Computed values

- SiO2 on Si(001), Si dangling bond (backed by three Si, a model of the Pb1 centre) with added O (charge +1; 0.8 Å into the Si from the interface; nearest its centre are O at 0.8 Å, Si at 0.8 Å and Si at 2.3 Å) in a stack: PBEsol on HSE06 geometries (remark: atoms' shifts narrowly missed their lab check; one small model of the interface; the defect has rebonded away from its first site) change in initial-state Si 2p binding energy caused by the defect at one atom 0.8 Å from its centre 2.04 eV, change in initial-state Si 2p binding energy caused by the defect at one atom 2.3 Å from its centre 0.97 eV, defect-induced ΔEB(Si 2p) (initial state, one atom 2.7 Å from the defect center, lower of 2 distinct values there) 0.56 eV, defect-induced Si 2p BE shift without final-state effects (one atom 2.7 Å from the defect center, higher signed value of the 2 site types there) 0.66 eV, change in initial-state O 1s binding energy caused by the defect at one atom 3.1 Å from its centre 0.63 eV, change in initial-state Si 2p binding energy caused by the defect at one atom 3.5 Å from its centre 0.28 eV